DFT results

Compound & Symmetry & Functional & Crystal density [g/cm3] & Energy relative to competing phases [meV atom⁻¹] & Cohesive energy [eV/atom] \\
\hline
AuBaRbC$_{4}$ & R3m, rhombohedral & r2SCAN & 3.65 & 416 & 5.09 \\